Computed values

We ran DFT (r2SCAN) on hexagonal PbSc₂CdO₆ in P6̄m2 and found that its N(E) within ~0.2 eV of EF is 0.104 states/eV per atom.
We ran DFT-PBE on RuCoNiGe6 in P3m1 and found that its V/N is 16.2 Å³ per atom.